Calculated properties

Crystal & Symmetry & Theory & Result \\
\hline
As1 Se1 Zr1 & P4/nmm & r2SCAN & cell volume per atom 19.9 Å³/atom \\
clinopyroxene MgGeO3 & C2/c & HSE06 & minimum direct CB1–CB2 splitting near the CBM (HSE06, up to 5 eV) 2.27 eV \\